Relaxed structures from a DFT study of these cases:
- an O vacancy with added 2 H near the interface of monoclinic HfO2(001) on amorphous SiO2
- an O vacancy near the interface of monoclinic HfO2(001) on amorphous SiO2

They can include metastable forms and reference structures, such as a clean host or a free molecule. Learned potentials proposed many of the starting structures, and made any amorphous part.

A periodic cell (H2Hf50O177Si39, charge -2), relaxed in r2SCAN:
268
Lattice="11.4649 0 0 0.1224 11.5557 0 0 0 26.6217" pbc="T T T"
O 10.502 1.812 0.1
O 0.53 4.066 0.054
O 2.872 8.634 0.09
O 7.931 8.824 0.114
O 3.458 11.308 0.087
O 1.158 6.717 0.191
O 6.16 4.163 0.296
O 2.772 2.283 0.504
O 9.64 5.284 0.52
O 0.581 9.294 0.523
O 7.453 0.227 0.626
Hf 5.672 11.396 0.732
O 5.441 7.007 0.756
Hf 3.534 6.772 0.98
Hf 9.986 9.004 0.993
Hf 0.779 2.212 1.237
Hf 7.762 4.472 1.252
Hf 9.119 0.774 1.42
Hf 4.739 3.188 1.405
Hf 0.132 5.568 1.598
Hf 2.408 10.083 1.567
O 3.609 4.88 1.738
Hf 6.815 7.964 1.696
O 1.189 0.294 1.763
O 8.31 2.667 1.797
O 5.86 9.711 1.89
O 10.622 7.335 1.989
O 5.472 1.423 2.348
O 10.13 10.668 2.389
O 0.917 3.753 2.546
O 7.744 6.144 2.459
O 3.291 8.336 2.558
O 10.809 1.728 2.73
O 8.611 8.647 2.722
O 6.291 3.995 2.816
O 1.687 6.258 2.807
O 3.869 10.95 2.771
O 3.565 2.848 3.239
O 10.331 5.1 3.225
O 8.147 0.544 3.292
O 1.263 9.728 3.291
O 5.889 7.56 3.501
Hf 7.137 2.279 3.714
Hf 2.614 4.6 3.718
Hf 9.488 6.953 3.726
Hf 0.329 11.547 3.672
Hf 4.839 9.335 3.774
Hf 3.964 1.038 4.048
Hf 8.656 10.28 4.121
Hf 10.861 3.333 4.176
Hf 6.316 5.657 4.197
Hf 1.773 7.911 4.152
O 1.927 0.798 4.375
O 8.856 3.026 4.489
O 4.318 5.377 4.463
O 11.222 7.545 4.55
O 6.647 10.013 4.46
O 5.855 1.288 5.009
O 10.556 10.528 5.04
O 1.319 3.614 5.101
O 8.223 5.912 5.106
O 3.644 8.24 5.142
O 11.138 1.45 5.315
O 6.604 3.752 5.378
O 2.062 6.055 5.405
O 8.947 8.37 5.368
O 4.367 10.713 5.358
O 3.586 1.977 5.926
O 8.283 11.242 5.932
O 10.503 4.351 5.959
O 1.363 8.889 5.959
O 5.952 6.558 6.056
Hf 1.581 1.7 6.314
Hf 6.271 10.953 6.345
Hf 8.475 4.023 6.366
Hf 3.915 6.319 6.402
Hf 10.842 8.596 6.361
Hf 9.893 0.404 6.725
Hf 5.315 2.684 6.767
Hf 0.786 5.031 6.818
Hf 7.692 7.333 6.803
Hf 3.101 9.652 6.76
O 2.007 11.364 6.943
O 8.945 2.201 7.111
O 4.354 4.487 7.123
O 6.706 9.109 7.11
O 11.309 6.828 7.223
O 6.343 1.038 7.572
O 10.862 10.246 7.645
O 1.65 3.309 7.711
O 8.585 5.632 7.747
O 3.981 7.943 7.716
O 0.037 1.28 7.907
O 7.022 3.62 7.982
O 2.456 5.871 8.042
O 9.345 8.171 8.041
O 4.754 10.519 7.976
O 8.827 0.056 8.549
O 4.379 2.385 8.57
O 11.154 4.688 8.609
O 2.075 9.354 8.577
O 6.695 7.021 8.661
Hf 7.837 1.828 8.907
Hf 1.026 11.113 8.882
Hf 3.373 4.125 9.007
Hf 5.631 8.762 8.97
Hf 10.23 6.48 9.071
O 2.496 0.672 9.351
Hf 0.154 2.852 9.373
Hf 7.096 5.187 9.429
Hf 9.342 9.805 9.389
Hf 2.524 7.525 9.468
Hf 4.486 0.438 9.573
O 9.593 2.473 9.809
O 5.115 4.863 9.838
O 7.361 9.499 9.774
O 0.519 7.069 9.911
O 4.463 7.543 10.197
O 11.23 10.068 10.207
O 6.535 0.791 10.307
O 1.995 3.182 10.317
O 8.972 5.348 10.377
O 0.312 1.023 10.515
O 7.314 3.279 10.52
O 5.082 10.081 10.592
O 2.828 5.568 10.656
O 9.665 7.881 10.752
O 4.285 1.848 11.086
O 2.135 8.739 11.129
O 11.235 3.861 11.248
O 8.962 10.893 11.191
H 1.904 10.901 11.423
Hf 2.299 1.169 11.462
O 6.748 6.141 11.482
Hf 9.218 3.605 11.553
Hf 4.717 5.993 11.602
Hf 7.014 10.419 11.645
Hf 0.128 8.195 11.7
Hf 6.113 2.225 11.793
Hf 10.782 11.475 11.839
Hf 1.562 4.545 12.035
Hf 3.522 9.998 11.979
Hf 8.408 7.021 12.38
O 5.08 3.952 12.515
O 7.545 8.77 12.481
O 1.44 6.843 12.614
O 11.109 9.782 12.743
O 9.651 1.6 12.777
O 4.039 7.716 12.816
H 3.07 0.105 12.855
O 7.198 0.633 12.917
O 2.566 2.913 12.866
O 7.643 3.049 13.03
O 9.332 4.934 13.069
O 5.326 10.629 13.095
O 0.696 0.717 13.169
O 10.474 7.055 13.198
O 3.303 5.391 13.285
Si 4.013 3.232 13.528
Si 2.793 6.925 13.496
O 4.875 1.738 13.648
Si 8.266 1.675 13.619
O 0.452 4.724 13.663
Si 10.579 5.55 13.917
O 1.766 9.951 14.21
Si 5.047 0.192 14.255
O 8.055 6.88 14.386
Si 0.862 11.362 14.472
O 2.458 7.498 14.996
O 10.824 11.021 15.043
O 3.892 3.567 15.078
O 3.938 11.278 15.16
O 8.248 1.693 15.259
O 6.179 0.266 15.406
O 10.385 5.356 15.533
Si 1.741 8.864 15.453
O 9.036 9.064 15.527
O 1.474 0.453 15.793
Si 8.243 7.646 15.76
O 0.188 8.665 15.846
Si 10.426 9.738 15.955
Si 6.938 1.425 16.214
O 6.047 2.782 16.424
O 6.8 7.907 16.428
Si 2.899 11.216 16.359
Si 4.651 3.626 16.473
O 2.517 9.653 16.655
O 4.835 5.202 16.787
O 9.022 6.882 17.001
Si 10.247 5.834 17.057
O 3.606 3.017 17.544
O 10.309 10.238 17.481
O 0.142 6.57 17.552
O 3.369 0.359 17.681
O 7.249 0.832 17.695
O 4.588 7.753 17.657
Si 6.101 8.359 17.787
Si 4.215 6.189 17.913
O 6.332 9.948 17.88
O 2.63 6.019 18.083
O 10.02 4.672 18.219
Si 3.106 1.777 18.422
O 1.529 1.87 18.737
Si 1.206 6.374 18.739
Si 7.068 11.133 18.697
Si 10.114 10.593 19.026
O 6.652 7.737 19.202
O 4.954 5.713 19.273
O 8.516 10.726 19.331
O 10.807 0.394 19.353
O 1.334 7.721 19.609
Si 10.714 4.393 19.687
O 0.672 5.176 19.695
Si 0.4 1.507 19.843
O 4 1.807 19.753
O 10.775 9.423 19.942
O 5.988 11.448 19.86
O 10.987 2.843 20.037
Si 6.135 6.47 20.064
O 7.375 5.48 20.32
O 1.859 10.122 20.445
Si 0.754 8.924 20.491
Si 4.85 0.821 20.7
O 9.8 4.913 20.925
O 1.192 0.997 21.186
O 3.702 0 21.545
O 5.468 6.846 21.504
O 5.87 1.721 21.557
Si 8.329 5.051 21.554
Si 2.218 11.241 21.578
O 5.229 4.207 21.98
O 0.588 8.472 22.042
O 7.761 3.628 22.153
Si 6.263 3.028 22.399
Si 5.032 5.708 22.576
O 8.288 6.229 22.688
O 1.729 10.609 23.011
O 3.538 5.832 23.111
Si 0.756 9.331 23.407
O 6.079 2.514 23.929
O 6.006 5.82 23.86
O 10.773 9.807 23.914
Si 7.387 6.616 24.004
O 10.127 0.683 24.324
O 7.085 8.171 24.265
O 11.246 2.962 24.415
O 1.699 4.676 24.357
O 8.278 10.392 24.494
O 3.548 1.427 24.589
Si 3.207 5.18 24.574
O 1.335 8.409 24.596
O 10.7 5.477 24.751
Si 9.807 10.745 24.799
Si 4.815 2.438 24.922
O 4.132 3.892 24.926
Si 0.328 4.341 25.072
Si 11.1 1.585 25.207
O 8.146 6.022 25.304
Si 7.261 9.416 25.317
O 1.137 1.027 25.636
O 3.439 6.231 25.713
O 5.933 10.208 25.723
Si 9.689 6.207 25.78
Si 2.765 1.075 25.977
O 10.138 7.72 25.986
Si 1.373 8.206 26.202
O 5.223 1.832 26.381
O 9.982 10.738 26.408

A periodic cell (H2Hf50O177Si39), relaxed in r2SCAN:
268
Lattice="11.4649 0 0 0.1224 11.5557 0 0 0 26.6217" pbc="T T T"
O 0.533 4.076 0.047
O 10.49 1.831 0.101
O 2.873 8.637 0.086
O 7.931 8.84 0.119
O 3.446 11.315 0.09
O 1.157 6.73 0.19
O 6.14 4.16 0.301
O 2.774 2.288 0.511
O 9.644 5.288 0.534
O 0.582 9.306 0.507
O 7.446 0.244 0.625
Hf 5.671 11.401 0.697
O 5.443 7.008 0.76
Hf 3.532 6.774 0.955
Hf 9.989 9.012 0.978
Hf 0.776 2.225 1.22
Hf 7.751 4.484 1.237
Hf 9.118 0.781 1.402
Hf 4.72 3.187 1.39
Hf 2.4 10.091 1.548
Hf 0.127 5.578 1.58
O 3.6 4.887 1.749
Hf 6.814 7.981 1.68
O 1.184 0.306 1.774
O 8.299 2.678 1.803
O 5.848 9.722 1.893
O 10.622 7.347 1.999
O 5.467 1.437 2.366
O 10.124 10.681 2.398
O 0.907 3.764 2.542
O 7.74 6.156 2.458
O 3.282 8.349 2.561
O 10.806 1.738 2.736
O 8.607 8.66 2.727
O 6.288 4.011 2.82
O 1.676 6.269 2.808
O 3.851 10.959 2.783
O 3.541 2.844 3.242
O 10.327 5.108 3.234
O 8.136 0.548 3.289
O 1.241 9.729 3.273
O 5.883 7.57 3.499
Hf 7.131 2.281 3.688
Hf 2.609 4.608 3.697
Hf 9.485 6.96 3.712
Hf 0.324 11.548 3.654
Hf 4.827 9.339 3.753
Hf 3.966 1.042 4.039
Hf 1.761 7.923 4.126
Hf 8.656 10.29 4.101
Hf 10.851 3.341 4.154
Hf 6.311 5.676 4.173
O 1.928 0.776 4.409
O 8.846 3.027 4.497
O 4.312 5.38 4.469
O 6.645 10.015 4.464
O 11.216 7.553 4.558
O 5.859 1.3 5.039
O 10.54 10.535 5.046
O 1.304 3.617 5.105
O 8.213 5.912 5.114
O 3.634 8.234 5.15
O 11.136 1.449 5.334
O 6.589 3.762 5.384
O 2.048 6.061 5.402
O 8.936 8.372 5.379
O 4.366 10.708 5.362
O 3.588 2.012 5.928
O 1.352 8.946 5.928
O 8.271 11.268 5.942
O 10.489 4.355 5.963
O 5.944 6.567 6.057
Hf 1.578 1.712 6.289
Hf 8.471 4.03 6.343
Hf 10.836 8.605 6.346
Hf 6.273 10.928 6.315
Hf 3.912 6.333 6.372
Hf 9.899 0.393 6.714
Hf 5.316 2.725 6.723
Hf 3.091 9.636 6.744
Hf 0.767 5.042 6.786
Hf 7.684 7.33 6.794
O 2.108 11.419 7.036
O 8.949 2.204 7.126
O 4.347 4.5 7.131
O 6.693 9.097 7.119
O 11.291 6.83 7.218
O 10.871 10.257 7.648
O 6.205 1.018 7.665
O 1.652 3.324 7.725
O 3.983 7.94 7.743
O 8.566 5.626 7.763
O 0.084 1.273 7.942
O 7.011 3.6 7.987
O 2.434 5.89 8.02
O 9.33 8.177 8.045
O 4.769 10.491 7.965
O 8.816 0.054 8.543
O 2.009 9.295 8.522
O 4.308 2.414 8.579
O 11.151 4.684 8.616
O 6.67 7.011 8.688
Hf 7.897 1.846 8.907
Hf 1.068 11.091 8.887
Hf 3.303 4.172 8.97
Hf 5.614 8.755 8.977
Hf 10.216 6.484 9.059
Hf 4.694 0.566 9.294
Hf 0.155 2.866 9.373
Hf 7.11 5.173 9.422
Hf 2.491 7.523 9.445
Hf 9.331 9.803 9.381
O 2.691 0.314 9.621
O 9.627 2.441 9.85
O 5.101 4.837 9.834
O 7.316 9.534 9.766
O 0.505 7.069 9.896
O 11.226 10.084 10.197
O 6.581 0.791 10.268
O 2.031 3.092 10.332
O 4.434 7.575 10.294
O 8.972 5.335 10.389
O 0.394 0.991 10.525
O 7.324 3.257 10.53
O 2.795 5.535 10.602
O 4.979 10.165 10.602
O 9.653 7.883 10.738
O 4.31 1.48 11.149
O 2.104 8.745 11.088
O 8.957 10.882 11.192
O 11.271 3.858 11.265
Hf 2.268 1.194 11.517
Hf 4.724 5.922 11.532
O 6.734 6.095 11.503
Hf 9.222 3.605 11.582
Hf 7.004 10.416 11.649
H 2.009 10.869 11.562
Hf 0.098 8.189 11.683
Hf 6.135 2.16 11.804
Hf 10.77 11.465 11.834
Hf 3.572 9.798 12.028
Hf 1.564 4.572 12.053
O 5.013 3.825 12.433
Hf 8.404 7.008 12.396
O 7.512 8.739 12.427
O 1.445 6.829 12.554
O 11.094 9.783 12.725
H 3.189 0.034 12.786
O 9.671 1.601 12.79
O 7.222 0.628 12.901
O 2.568 2.9 12.877
O 7.639 3.03 13.03
O 3.879 8.016 12.99
O 0.773 0.69 13.135
O 9.363 4.906 13.099
O 5.391 10.568 13.111
O 3.411 5.538 13.21
O 10.48 7.043 13.171
Si 4.038 3.113 13.541
Si 2.738 6.987 13.521
Si 8.283 1.666 13.639
O 4.869 1.653 13.686
O 0.49 4.756 13.682
Si 10.596 5.56 13.947
O 1.736 9.909 14.21
Si 5.072 0.096 14.296
O 8.087 6.914 14.381
Si 0.887 11.349 14.467
O 3.941 3.635 15.024
O 2.299 7.427 15.028
O 10.827 11.071 14.997
O 3.963 11.134 15.164
O 8.252 1.674 15.266
O 6.211 0.223 15.419
Si 1.659 8.837 15.48
O 8.982 9.152 15.487
O 10.407 5.391 15.55
O 1.529 0.44 15.758
Si 8.253 7.703 15.759
O 0.098 8.704 15.844
Si 10.372 9.815 15.941
Si 6.943 1.401 16.235
O 6.035 2.751 16.391
O 6.802 7.902 16.421
Si 2.911 11.155 16.368
Si 4.653 3.615 16.463
O 2.458 9.614 16.67
O 4.848 5.175 16.815
O 9.083 6.977 16.979
Si 10.28 5.899 17.076
O 10.259 10.35 17.447
O 3.572 2.957 17.458
O 0.192 6.61 17.551
O 3.388 0.314 17.668
O 7.245 0.827 17.714
O 4.601 7.737 17.655
Si 6.109 8.353 17.791
Si 4.236 6.175 17.938
O 6.338 9.942 17.875
O 2.653 6 18.1
O 10.023 4.749 18.234
Si 3.106 1.742 18.396
O 1.533 1.818 18.718
Si 7.064 11.12 18.717
Si 1.24 6.396 18.757
Si 10.104 10.615 19.023
O 6.673 7.734 19.198
O 4.982 5.711 19.293
O 8.51 10.714 19.349
O 10.788 0.408 19.386
O 1.391 7.746 19.615
O 4.026 1.81 19.706
Si 10.724 4.428 19.695
O 0.679 5.214 19.711
Si 0.398 1.519 19.841
O 10.797 9.411 19.863
O 5.977 11.43 19.871
O 11.006 2.871 19.992
Si 6.162 6.476 20.079
O 7.404 5.492 20.339
O 1.85 10.165 20.44
Si 0.767 8.949 20.47
Si 4.849 0.832 20.691
O 9.82 4.914 20.951
O 1.185 1.035 21.197
O 3.691 0.041 21.545
O 5.873 1.734 21.538
O 5.494 6.858 21.517
Si 8.348 5.048 21.574
Si 2.209 11.276 21.58
O 5.241 4.216 21.98
O 0.568 8.51 22.023
O 7.772 3.624 22.164
Si 6.27 3.03 22.391
Si 5.041 5.715 22.574
O 8.303 6.213 22.724
O 1.722 10.634 23.013
O 3.544 5.835 23.103
Si 0.755 9.35 23.395
O 6.071 2.508 23.921
O 5.999 5.819 23.876
O 10.777 9.814 23.938
Si 7.384 6.604 24.019
O 10.119 0.696 24.327
O 1.694 4.693 24.348
O 7.093 8.164 24.275
O 11.24 2.975 24.41
O 8.275 10.401 24.499
O 3.538 1.424 24.587
Si 3.207 5.178 24.557
O 1.339 8.416 24.581
O 10.689 5.486 24.756
Si 9.804 10.757 24.799
Si 4.808 2.435 24.907
O 4.12 3.886 24.933
Si 0.325 4.353 25.06
Si 11.089 1.602 25.202
O 8.127 6.019 25.342
Si 7.264 9.415 25.307
O 1.125 1.054 25.661
O 3.44 6.222 25.709
O 5.932 10.202 25.723
Si 9.679 6.207 25.785
Si 2.759 1.084 25.973
O 10.129 7.72 25.999
Si 1.374 8.215 26.182
O 5.213 1.828 26.376
O 9.972 10.757 26.418

A periodic cell (H2Hf50O177Si39, charge +2), relaxed in r2SCAN:
268
Lattice="11.4649 0 0 0.1224 11.5557 0 0 0 26.6217" pbc="T T T"
O 0.533 4.077 0.041
O 10.487 1.834 0.094
O 2.883 8.638 0.081
O 7.936 8.847 0.113
O 3.443 11.316 0.093
O 1.177 6.73 0.202
O 6.124 4.157 0.299
O 2.776 2.289 0.508
O 9.644 5.287 0.54
O 0.589 9.306 0.497
O 7.446 0.253 0.618
O 5.468 7.004 0.742
Hf 5.675 11.4 0.662
Hf 3.556 6.774 0.917
Hf 9.996 9.013 0.958
Hf 0.776 2.23 1.204
Hf 7.742 4.491 1.219
Hf 9.121 0.785 1.383
Hf 4.705 3.184 1.372
Hf 2.4 10.09 1.535
Hf 0.13 5.579 1.565
Hf 6.821 7.993 1.664
O 1.187 0.309 1.78
O 8.292 2.687 1.804
O 3.598 4.9 1.757
O 5.841 9.726 1.89
O 10.632 7.353 2.005
O 5.462 1.448 2.371
O 10.124 10.689 2.398
O 0.904 3.768 2.538
O 7.743 6.161 2.457
O 3.281 8.347 2.565
O 10.808 1.744 2.737
O 8.61 8.666 2.722
O 6.286 4.023 2.819
O 1.655 6.266 2.836
O 3.84 10.957 2.795
O 3.518 2.838 3.228
O 10.322 5.109 3.234
O 8.131 0.552 3.28
O 1.232 9.722 3.264
O 5.879 7.57 3.492
Hf 0.327 11.546 3.635
Hf 7.129 2.284 3.662
Hf 2.609 4.611 3.682
Hf 9.489 6.959 3.689
Hf 4.827 9.339 3.736
Hf 3.966 1.047 4.018
Hf 10.85 3.347 4.133
Hf 6.31 5.682 4.15
Hf 1.767 7.926 4.11
Hf 8.662 10.298 4.076
O 1.93 0.76 4.433
O 8.843 3.03 4.505
O 4.313 5.374 4.486
O 6.648 10.02 4.461
O 11.221 7.546 4.572
O 5.854 1.298 5.043
O 10.537 10.536 5.047
O 1.296 3.619 5.107
O 8.207 5.914 5.114
O 3.639 8.228 5.163
O 11.14 1.457 5.341
O 6.581 3.764 5.388
O 2.052 6.063 5.428
O 8.937 8.372 5.378
O 4.366 10.703 5.37
O 3.585 2.047 5.91
O 1.358 8.981 5.921
O 8.272 11.295 5.927
O 10.485 4.378 5.962
O 5.949 6.58 6.056
Hf 1.586 1.724 6.271
Hf 8.468 4.046 6.319
Hf 10.847 8.605 6.32
Hf 6.279 10.951 6.281
Hf 3.926 6.338 6.359
Hf 9.899 0.406 6.685
Hf 5.311 2.729 6.704
Hf 3.104 9.633 6.733
Hf 0.757 5.048 6.766
Hf 7.692 7.334 6.764
O 8.968 2.229 7.135
O 6.698 9.109 7.113
O 2.17 11.448 7.096
O 4.354 4.513 7.167
O 11.312 6.845 7.247
O 10.879 10.268 7.646
O 6.199 1.037 7.671
O 1.643 3.349 7.732
O 8.558 5.649 7.772
O 3.997 7.939 7.777
O 0.096 1.274 7.957
O 7.006 3.616 7.994
O 9.343 8.178 8.036
O 4.774 10.499 7.977
O 2.43 5.91 8.053
O 8.814 0.068 8.514
O 1.984 9.263 8.515
O 4.248 2.388 8.569
O 11.141 4.694 8.635
O 6.635 7.019 8.699
Hf 7.91 1.862 8.879
Hf 5.66 8.789 8.93
Hf 1.08 11.087 8.868
Hf 3.302 4.177 8.961
Hf 10.214 6.494 9.054
Hf 4.702 0.571 9.291
Hf 9.399 9.821 9.308
Hf 0.14 2.873 9.359
Hf 7.095 5.186 9.406
Hf 2.451 7.511 9.406
O 7.397 9.523 9.716
O 2.717 0.121 9.793
O 9.626 2.419 9.884
O 5.083 4.869 9.874
O 0.505 7.105 9.938
O 11.246 10.101 10.199
O 6.585 0.817 10.258
O 2.028 3.075 10.335
O 8.943 5.349 10.391
O 4.35 7.754 10.423
O 0.46 0.973 10.538
O 7.312 3.281 10.535
O 2.802 5.548 10.636
O 5.147 10.214 10.609
O 9.642 7.902 10.765
O 4.314 1.547 11.125
O 2.052 8.926 11.139
O 8.988 10.937 11.114
O 11.252 3.847 11.268
Hf 2.303 1.229 11.494
Hf 7.109 10.463 11.525
Hf 9.206 3.638 11.578
Hf 4.704 5.86 11.622
O 6.692 6.129 11.552
Hf 11.525 8.216 11.729
Hf 6.148 2.182 11.792
Hf 3.778 9.35 11.838
Hf 10.764 11.505 11.824
Hf 1.533 4.574 12.051
H 3.216 11.159 12.341
Hf 8.373 7.047 12.411
O 7.412 8.789 12.447
O 5.012 3.817 12.501
O 1.479 6.88 12.561
O 11.017 9.821 12.722
O 9.673 1.555 12.837
O 7.179 0.613 12.898
O 2.534 2.876 12.866
O 7.648 3.007 13.032
O 4.002 7.734 13.037
O 0.903 0.537 13.053
O 9.329 4.951 13.088
O 10.469 7.075 13.192
O 3.3 5.384 13.28
O 5.439 10.4 13.32
O 4.741 1.551 13.629
Si 3.985 3.101 13.566
Si 2.71 6.868 13.61
Si 8.27 1.637 13.657
O 0.459 4.798 13.665
H 5.912 9.67 13.772
Si 10.559 5.585 13.964
O 1.694 9.802 14.239
Si 5.002 0.129 14.414
O 8.074 6.959 14.378
Si 0.894 11.255 14.441
O 10.826 11.049 14.97
O 3.908 3.494 15.079
O 2.301 7.38 15.089
O 3.892 11.064 15.167
O 8.226 1.641 15.279
O 6.151 0.267 15.488
Si 1.616 8.783 15.538
O 8.955 9.175 15.495
O 10.376 5.393 15.557
O 1.502 0.407 15.72
Si 8.249 7.718 15.782
O 11.513 8.67 15.874
Si 10.355 9.823 15.956
Si 6.944 1.431 16.299
O 6.056 2.79 16.417
O 6.782 7.922 16.404
Si 2.848 11.133 16.402
Si 4.647 3.616 16.507
O 4.798 5.2 16.742
O 2.402 9.594 16.714
O 9.079 6.986 16.985
Si 10.274 5.898 17.098
O 10.253 10.391 17.443
O 3.603 2.979 17.541
O 0.201 6.594 17.545
O 3.376 0.333 17.644
O 4.597 7.749 17.648
O 7.237 0.836 17.76
Si 6.106 8.359 17.799
Si 4.236 6.182 17.92
O 6.348 9.949 17.868
O 2.659 6.003 18.105
O 10.016 4.75 18.247
Si 3.106 1.739 18.436
O 1.531 1.807 18.732
Si 1.243 6.388 18.766
Si 7.064 11.106 18.752
Si 10.109 10.615 19.035
O 5.033 5.679 19.228
O 6.684 7.726 19.185
O 10.791 0.402 19.409
O 8.514 10.7 19.361
O 1.394 7.741 19.613
O 4.026 1.759 19.737
Si 10.728 4.422 19.71
O 0.685 5.202 19.709
O 10.804 9.394 19.84
Si 0.4 1.514 19.866
O 5.972 11.386 19.901
O 11.006 2.865 20
Si 6.18 6.454 20.058
O 7.427 5.486 20.335
O 1.849 10.162 20.45
Si 0.769 8.942 20.471
Si 4.854 0.795 20.731
O 9.835 4.914 20.966
O 1.196 1.031 21.214
O 5.479 6.831 21.479
O 3.695 0.013 21.585
O 5.89 1.705 21.552
Si 8.359 5.039 21.581
Si 2.209 11.264 21.6
O 5.25 4.194 21.963
O 0.555 8.504 22.021
O 7.782 3.612 22.161
Si 6.282 3.015 22.387
Si 5.041 5.695 22.549
O 8.307 6.2 22.734
O 1.711 10.622 23.028
O 3.542 5.81 23.078
Si 0.748 9.334 23.396
O 6.076 2.51 23.924
O 5.99 5.814 23.858
Si 7.377 6.59 24.018
O 10.774 9.793 23.955
O 10.125 0.689 24.319
O 1.688 4.706 24.344
O 7.096 8.153 24.273
O 11.245 2.972 24.4
Si 3.208 5.17 24.536
O 8.273 10.404 24.495
O 3.539 1.415 24.581
O 1.339 8.393 24.576
O 10.677 5.479 24.754
Si 9.803 10.755 24.792
Si 4.807 2.431 24.897
O 4.109 3.876 24.938
Si 0.321 4.353 25.049
Si 11.089 1.601 25.191
Si 7.267 9.409 25.291
O 8.111 6.01 25.355
O 1.123 1.06 25.672
O 3.453 6.222 25.685
O 5.932 10.193 25.715
Si 9.668 6.197 25.782
Si 2.759 1.083 25.965
O 10.129 7.707 26.008
Si 1.384 8.21 26.174
O 5.209 1.821 26.372
O 9.968 10.763 26.418
